{"compound": "ordered AuGa0.5Al1.5", "space_group": "Pmmm, No. 47", "system": "3 GPa", "method": "SCAN", "electronic density of states near the Fermi level (within about 0.2 eV) [states/eV per atom]": 0.360}
{"compound": "NaGaSSe", "system": "sheet", "method": "DFT (PBEsol)", "electronic density of states near the Fermi level (within about 0.2 eV) [states/eV per atom]": 1.387}
{"compound": "Fe5Ni", "space_group": "P-3m1, No. 164", "method": "revTPSS", "electronic density of states near the Fermi level (within about 0.2 eV) [states/eV per atom]": 0.955, "degree of spin polarisation around EF [%]": -66.64, "maximum spin magnetic moment on a single atom [μB]": 2.619}
{"compound": "AgAuSn", "space_group": "I4/mmm, No. 139", "system": "-3% uniaxial strain parallel to [110]", "method": "DFT (PBEsol)", "cell length a [angstrom]": 4.026, "c-axis lattice parameter [angstrom]": 14.48, "calculated density [g/cm^3]": 11.99, "average distance from each atom to its closest neighbor [angstrom]": 2.785, "min. Ag–1NN distance [angstrom]": 2.814, "first-shell Ag bond distance (max.) [angstrom]": 3.180}
{"compound": "Si7C3Ge4", "space_group": "Imm2, No. 44", "system": "2.5 GPa", "method": "DFT (LDA)", "V/N [A^3/atom]": 15.0}
{"compound": "AlN", "space_group": "Fm-3m", "method": "MACE-MPA-0 (machine-learned potential)", "Hill-averaged shear modulus GH [GPa]": 222.4, "VRH Young's modulus [GPa]": 514.0, "energy relative to zinc blende [meV atom⁻¹]": 162.7, "Hill-averaged Poisson ratio": 0.156, "longitudinal sound speed in the polycrystalline material [km/s]": 11.52, "shear sound speed (polycrystalline) [km/s]": 7.357, "observed": "AlN (P63mc): shear modulus 126 GPa (ceramic, hot-pressed), Young's modulus 308 GPa (ceramic, 298 K, dense), longitudinal speed of sound 10.7 km/s (ceramic, density 3.23 g/cm3), transverse speed of sound 6360 m/s, or 6.36 km/s; AlN (wurtzite, P63mc): Poisson's ratio 0.239"}
{"compound": "Li4Ti5Mn3O16", "space_group": "Cm", "method": "PBE+U", "E_f [eV/atom]": -2.89}
{"compound": "Si2GeO6", "space_group": "C222", "system": "at 20 GPa", "method": "GLLB-SC", "conduction-band effective mass [mₑ]": 0.60}